Computed values

orthorhombic B3 In4 P7 (space group Imm2), pressure: 12 GPa / r2SCAN / distance from phosphorus to the furthest atom in its first coordination sphere: 2.035 Å / dilatation ΔV/V: -9.856 %
monoclinic Al5 As2 Ga1 P4 (space group Cm), biaxial ε_∥ = +2%, (001) plane / r2SCAN / distance from phosphorus to the furthest atom in its first coordination sphere: 2.422 Å / out-of-plane strain normal to (001): -1.539 %
triclinic ScPS4 (scandium thiophosphate) (space group P-1), biaxial ε_∥ = -1.5%, (001) plane / r²SCAN+D3(BJ) / distance from phosphorus to the furthest atom in its first coordination sphere: 2.052 Å / out-of-plane strain normal to (001): 1.121 %
orthorhombic Mg2 N3 P1 (space group Cmc2_1), uniaxial [010] strain of +2.4% / HSE06 / distance from phosphorus to the furthest atom in its first coordination sphere: 1.680 Å / mean transverse strain ε_trans: -0.772 %
monoclinic Hg2 P4 Sr3 (space group C2/m), biaxial ε_∥ = +1%, (010) plane / r2SCAN / distance from phosphorus to the furthest atom in its first coordination sphere: 3.198 Å / out-of-plane strain normal to (010): -0.597 %
CH7P7O4 (space group Pc), +2% biaxial strain in the (100) plane / HSE06+D3 / distance from phosphorus to the furthest atom in its first coordination sphere: 2.266 Å / out-of-plane strain normal to (100): -0.647 %
monoclinic F3 In2 P3 Sc2 (space group C2), uniaxial [010] strain of +1.5% / HSE06 / distance from phosphorus to the furthest atom in its first coordination sphere: 2.714 Å / mean transverse strain ε_trans: -0.631 %
monoclinic Na1 O5 P1 Zr1 (space group C2/c), biaxial ε_∥ = +2.4%, (001) plane / r2SCAN / distance from phosphorus to the furthest atom in its first coordination sphere: 1.546 Å / out-of-plane strain normal to (001): -1.730 %
C20H20F6O4PS12 (space group P-1), at 3 GPa / r²SCAN+D3(BJ) / distance from phosphorus to the furthest atom in its first coordination sphere: 1.622 Å / dilatation ΔV/V: -12.88 %
monoclinic As4 Ga5 In1 P2 (space group Pm), biaxial ε_∥ = +1.2%, (001) plane / HSE06 / distance from phosphorus to the furthest atom in its first coordination sphere: 2.549 Å / out-of-plane strain normal to (001): -0.539 %
monoclinic Be3 Ge4 Mg1 P8 (space group C2), biaxial ε_∥ = -2.25%, (001) plane / HSE06 / distance from phosphorus to the furthest atom in its first coordination sphere: 2.406 Å / out-of-plane strain normal to (001): 1.295 %